Calculated properties

Compound	Space group	Method	Remark	Heat of formation [eV/atom]
AlBaP2O8	P-3m1, no. 164	HSE06	doubtful: it includes the strain energy of another functional's geometry	-2.6
Ge3S2I2	C2/m, no. 12	HSE06	doubtful: it includes the strain energy of another functional's geometry	-0.3
AlMn2	I4/mmm, no. 139	LDA	doubtful: it includes the strain energy of another functional's geometry	-0.3
GaAl5FeY2	I4mm, no. 107	LDA	doubtful: it includes the strain energy of another functional's geometry	-0.5
CdZnBaCs2S4	Cm, no. 8	r2SCAN	-	-1.4
AlGa4P3Sb2	Cm, no. 8	HSE06	-	-0.4
HgCdSn4Se2Te4	C2, no. 5	OFR2	doubtful: it includes the strain energy of another functional's geometry	-0.3
AgGaP2S6	C2	rVV10	-	-0.4